compound, system, theory, remark, In 3d core-level binding energy shift relative to the In average in the defect-free film [eV]
amorphous InGaZnO4, "In atom (with a share of the trapped electrons; neighbours O at 2.15, 2.23, 2.31, 2.31 and 2.34 Å; nearest metal In at 2.81 Å; 2.98 Å from the defect) at interstitial H (charge -1; as a hydroxyl; nearest metals Zn at 2.2 Å, Zn at 2.3 Å, Ga at 2.4 Å, In at 2.7 Å and In at 3.0 Å)", LAK ΔSCF on r2SCAN geometries, "not checked against measurements; a learned potential made the glass; it may ionize in a larger cell; metals trap two of the electrons, and in HSE06 such forms are almost never as stable as charge +1; includes a lasting rearrangement of the glass; without the cell's charged background, about 0.2 eV higher per unit of positive charge", -0.64